Calculated properties

When chlorine-assisted abstraction N2H4* + Cl* → NH2NH* + HCl* on Mo(110) precovered with 8.9 Cl per nm² (lateral cell area: 1.12 nm²) is calculated with RPBE//rev-vdW-DF2 (remark: the layer rearranges into a higher form than its reference, and a lower one may exist; the barrier may be too high, as the path starts above the reactants' lowest state), the activation energy Ea (reference: reactants adsorbed separately) is 0.33 eV and the activation energy of the reverse reaction from the separately adsorbed products is 0.81 eV.
When N on O's site in monoclinic HfO2 (P21/c) (on the O site with 3 Hf neighbours at a mean 2.08 Å, net spin 0 μB at charge +5 and 1 μB at charge +4) is calculated with HSE06 (remark: it has rearranged away from the named sites; an unsure charge correction; such values missed their lab check), the spectral width of the emission at T = 0 K (e⁻ capture, initial q = +5) is 0.59 eV.
We ran PBEsol ΔSCF on r2SCAN+rVV10 geometries on a surface Al atom (bonded to 3 N, and to F of the adsorbate; 2.0 Å below the adsorbate-free surface's top heavy atom) beside reacted F2 (split into HF (with H from the slab, with no bond to the surface) and F (on Al)) on AlN(0001) with 75% NH2 and 25% NH3 on the top-layer Al sites (1.00 nm⁻² coverage) (remark: its lab check passed, but had no case like this; the slab has an unscreened polarization field; the slab's own field lowers the top's lines by roughly 0.55 eV against the substrate's; other products may be lower) and found that its Al 2p3/2 binding energy shift relative to the substrate peak is 0.13 eV.
We ran PBE0-D3(BJ)//ωB97X-D3(BJ) on the gas-phase dissociative electron attachment e⁻ + AlMe(NCO) → Al(NCO) + CH3⁻ (remark: not checked against measurements) and found that its 0 K thermochemical threshold energy is 1.70 eV.
We ran rev-vdW-DF2 on CHCHO adsorbed on Co(0001) and found that its Bader charge on the adsorbate (net) is -0.91 e, its adsorption-induced work function change at a coverage of one adsorbate per 0.85 nm² is -0.38 eV and its largest harmonic frequency of the adsorbed species is 3009 1/cm.
When substitutional Cl at the S site in a freestanding 2H-WS2 monolayer under a tensile biaxial strain of 4% is calculated with r2SCAN+rVV10 (remark: depends on the cell's size; not checked against measurements), the formation energy in the neutral charge state with gas-phase Cl2 and α-S as references is 1.13 eV.
When the splitting of Ga(OH)2(H2O)-OGa(OH)2(H2O) (Ga2O3 model cluster) at the Ga–O bond by H2O2 (its O–O bond remaining unbroken) under aqueous conditions (3 additional explicit waters, etchant concentration 1 mol/L, via initial coordination of the entering group to the metal) is calculated with ωB97M-V/SMD//B3LYP-D4 (remark: this method missed its lab check; the metal has fewer neighbors than in many solids, so may react far more easily than its film; the metal may hold too few waters; ωB97M-V's barriers on metals are below measured ones; forms with a further bridge, which can be much lower, were left out), the effective activation Gibbs energy at 25 °C (maximum rise above the lowest preceding minimum, reactants included) is 34.3 kJ mol⁻¹ and the base-10 logarithm of the per-bond Eyring rate in s⁻¹ at 25 °C and an etchant concentration of 1 mol L⁻¹ is 6.8.
We ran RPBE on Pd (palladium) (Fm-3m) and found that its percentage deviation of the relaxed volume from the rev-vdW-DF2 result is 5.2 %.
We ran ωB97M-V//ωB97X-D3(BJ) on gaseous GaCp (name: (cyclopentadienyl)gallium) and found that its C 2p contribution to the orbital from which the electron is removed in vertical ionisation is 90 %, its Ga 4p contribution to the orbital from which the electron is removed in vertical ionisation is 7 % and its r_rms (ionized orbital, vertical ionization) is 1.7 Å.
When F on C's site next to a vacancy of Si in 4H-SiC (P63mc) (on the hexagonal site of Si and the quasi-cubic site of C, net spin 2 μB at charge +1 and 1 μB at charge 0, in a metastable form at charge 0) is calculated with r2SCAN (remark: such values missed their lab check), the ΔE_rel at q = +1, initial geometry q = 0 is 0.32 eV, the SHR in charge state +1, from the geometry of charge state 0 is 4.9, the effective phonon frequency ħΩ for charge state +1 in the +1/0 configuration coordinate diagram is 55 meV, the ΔE_rel at q = 0, initial geometry q = +1 is 0.32 eV, the SHR in charge state 0, from the geometry of charge state +1 is 4.6 and the effective phonon frequency ħΩ for charge state 0 in the +1/0 configuration coordinate diagram is 59 meV.
We ran scalar-relativistic r2SCAN on an isolated pair of neutral Mn and Cu atoms (lowest electronic state found, relative to the separate atoms) (remark: not checked against measurements) and found that its interaction energy ΔE_int at 0.6 Å is 606.4 eV, its interaction energy ΔE_int at 0.7 Å is 339.6 eV, its interaction energy ΔE_int at 0.8 Å is 201.3 eV, its interaction energy ΔE_int at 0.9 Å is 122.6 eV, its interaction energy ΔE_int at 1 Å is 75.50 eV and its interaction energy ΔE_int at 1.1 Å is 47.09 eV.
When a substitutional P impurity at the Si site (P_Si) in TaSi2 (tantalum disilicide) (P6222) is calculated with r2SCAN (remark: not checked against measurements), the defect formation energy relative to the lowest-energy P site at the Ta-rich limit where a native defect becomes spontaneous is 0.00 eV, the defect formation energy relative to the lowest-energy P site at the Si-rich limit where a native defect becomes spontaneous is 0.00 eV and the formation energy above that of the most favorable P site, for chemical potentials at the middle of their allowed range is 0.00 eV.
When the reaction O-H* + Ti(NMe2)4 → O-Ti(NMe2)3* + HNMe2 (first ligand exchange) on anatase TiO2(001) with a terminal hydroxyl coverage of 4.7 OH/nm² (lateral cell area of 1.28 nm²) is calculated with HSE06-D3(BJ)//r2SCAN+rVV10 (remark: r2SCAN+rVV10 missed its lab check on barriers; no saddle was found), the energetic span δE, max(Ej − Ei) with state j after state i, desorption included is 0.54 eV.
We ran r2SCAN-D4//PBE0-D3(BJ) on the gas-phase reaction PH2(NCO) → PH + HNCO (remark: not checked against measurements; the products need a change of spin) and found that its enthalpy of activation at 298 K (one step) is 253.6 kJ mol⁻¹.
When an additional O atom in a-Ta50Si20N30 (mean over cells, at the highest saddle of the easiest endless path) is calculated with r2SCAN (remark: a learned potential made the glass), the distance from O to the nearest host atom is 1.91 Å and the coordination number of O is 3.3.
We ran PBEsol ΔSCF on r2SCAN+rVV10 geometries on an O atom (in C13H17HfO; bonded to C and Hf; accepting 2 H bonds from O) of the adsorbed product of the step O-H* + Hf(MeCp)2Me(OMe) → O-Hf(MeCp)2(OMe)* + CH4 on α-cristobalite SiO2(101) with 4.9 single silanols per nm² (coverage 0.61 per nm²) (remark: not checked against measurements; the product may have lower forms) and found that its core-level O 1s binding-energy shift (relative to O bonded to C and Hf in gaseous Hf(MeCp)2Me(OMe)) is 0.62 eV.